According to HSE06 fit to orders, Monte Carlo, V₃InO₈ [C2, No. 5] (transition: Néel) has a Néel temperature by the fit to orders in HSE06 of 8 K.
At the DFT-PBEsol level, GaCo₆Ti [Fm3̄m, No. 225] shows a net moment of 0.80 μB per atom.
According to DFT (r2SCAN), VY₅B₆C₃ [P3m1, No. 156] has a shear modulus of 123 GPa and a Young's modulus of 295 GPa.
At the r2SCAN+U level, SnCu₃O₅ [P2₁2₁2₁, No. 19] shows a calculated band gap of 1.66 eV.
According to DFT (r2SCAN), ZnSeI₄ [I4̄, No. 82] has a net moment of 0.00 μB per atom.
According to DFT (r2SCAN), CuSiO [C222, No. 21] has a density of 4.27 g/cm³, an energy above competing phases of 93 meV/atom, a cohesive energy of 5.25 eV/atom and a states at Fermi level of 0.13 per eV per atom.
At the DFT (r2SCAN) level, RuK₂O₂ [P4̄2m, No. 111] shows a bulk modulus of 23 GPa.
At the DFT (r2SCAN) level, Be₂NaBC₂ [Pnma, No. 62] shows a net moment of 0.00 μB per atom.
According to hybrid DFT (HSE06), Al₆PtNi₆SrO₁₈ [R3̄, No. 148] has a volume of 9.6 Å³ per atom.
According to DFT (r2SCAN), Cu₂PtCo₂ [P4/mmm, No. 123] has an energy of formation of -0.08 eV per atom.
Measurements on MgH2 (P42/mnm) find a cohesive energy of 658.3 kJ/mol, or 2.274 eV per atom (298 K). According to diffusion Monte Carlo on cohesion (with LDA's fixed nodes), rutile-type magnesium dihydride has a cohesive energy by diffusion Monte Carlo of 2.37 eV per atom.
In the lab, Bi2O3 (β (tetragonal)) shows a Young's modulus of 90 GPa (490 nm film on fused quartz, (021) oriented, nanoindentation). According to DFT (r2SCAN), bismuth sesquioxide (Bi₂O₃) [P6₃, No. 173] has a shear modulus of 8 GPa and a Young's modulus of 20 GPa.
At the DFT (r2SCAN) level, CrTaC [R3̄m, No. 166] shows a net moment of 0.00 μB per atom.
According to DFT (r2SCAN), the (103) surface of MgCoNi [Imma] has a work function of 4.11 eV.
At the r2SCAN+rVV10 level, SnZn₂Co [P4₂/mnm, No. 136] shows a density of 7.67 g/cm³, an energy above competing phases of 133 meV/atom, a cohesive energy of 2.88 eV/atom and a states at Fermi level of 0.20 per eV per atom.
According to DFT (r2SCAN), OsZrB₂ [Pnma, No. 62] has a density of 10.89 g/cm³, an energy above competing phases of 58 meV/atom, a cohesive energy of 7.29 eV/atom and a states at Fermi level of 0.27 per eV per atom.